Calculated properties

We ran r²SCAN on the Sc4Pt3Zn (10-11) surface (space group R-3m) (top layer Sc, then Pt, Sc, Pt, Sc and Pt) and found that its vacuum work function is 3.28 eV. When the (010) surface of TiGeSi (space group C2/c) (ending in Ge over Ti) is calculated with r²SCAN, the vacuum work function is 4.61 eV. When the FeCo2Al3 (001) surface (space group P4/mmm) (top layer Al, then Co, Al and Co) is calculated with r²SCAN, the vacuum work function is 4.00 eV. We ran r²SCAN on the thiospinel FeRh2S4 (110) surface (top layer FeRhS2, then S) and found that its vacuum work function is 5.38 eV. We ran r²SCAN on the D022 TaNi3 (001) surface (space group I4/mmm) (top layer 2 Ni, then TaNi) and found that its vacuum work function is 4.35 eV. When the La2Sc2Sn2O (101) surface (space group I4/mmm) (top layer half a plane of ScO, then La) is calculated with r²SCAN, the vacuum work function is 2.53 eV. When the BaAu2GeTe4 (011) surface (space group I222) (top layer Ba, then Te) is calculated with r²SCAN+rVV10, the vacuum work function is 2.81 eV. We ran r²SCAN on the HoCuSi (0001) surface (space group P63/mmc) (top layer Ho, then CuSi) and found that its vacuum work function is 3.37 eV. We ran r²SCAN on the (001) surface of BaPtSn3 (space group I4mm) (ending in half a plane of Ba over Pt) and found that its vacuum work function is 1.72 eV. We ran r²SCAN on the Sr4RhO6 (02-21) surface (space group R-3c) (top layer O, then Sr2O (out of Sr2O2) and O) and found that its vacuum work function is 3.04 eV. When the SnNb5Se8 (201) surface (space group C2/m) (top layer Sn, then Se) is calculated with r²SCAN, the vacuum work function is 4.00 eV. When the Ba2MnZn2As2O2 (101) surface (space group I4/mmm) (top layer MnO, then As) is calculated with r²SCAN, the vacuum work function is 3.07 eV. When the LaOs2Si2 (101) surface (space group I4/mmm) (top layer Si, then Os) is calculated with r²SCAN, the vacuum work function is 4.74 eV. When the (100) surface of CaZn2In (space group Pmma) (ending in CaZnIn over Zn) is calculated with r²SCAN, the vacuum work function is 3.54 eV. When the (100) surface of NiPt3 (space group P4/mmm) (ending in 2 Pt over NiPt) is calculated with r²SCAN, the vacuum work function is 5.07 eV. When the La5RuSn2 (100) surface (space group Pbam) (top layer La, then La and Sn) is calculated with r²SCAN, the vacuum work function is 2.43 eV.